According to SCAN+rVV10, the (100) surface of Sc2Cu2In [P4/mbm] (3.6 Å film) has a workfunction of 3.5 eV. At the r2SCAN+rVV10 level, the (110) RuFeIrSi surface [F4̄3m] (4.2 Å thick) shows a workfunction of 4.9 eV. According to mBEEF, the (112̄0) ordered HfAs₀.₅P₀.₅ surface [R3m] (10.9 Å thick) has a workfunction of 4.0 eV. At the GGA-PBEsol level, the (100) Ir₃RhIn₄ surface [I4/mmm] (11.4 Å thick) shows a workfunction of 4.8 eV. At the HSE level, the (010) Mn₂B surface [Fddd] (7.1 Å thick) (remark: doubtful: the cells may be in different spin or electronic states, so their differences needn't come from the stated change) shows a workfunction of 4.1 eV. At the LDA level, the (101) IrNiCu₄ surface [P4/mmm] (10.1 Å thick) shows a workfunction of 5.1 eV. At the r2SCAN+SOC level, the (100) RuB surface [Immm] (8.7 Å thick) shows a workfunction of 4.8 eV. At the HISS level, the (001) surface of Ca2Ni [Cmcm] (9.9 Å film) shows a workfunction of 2.7 eV.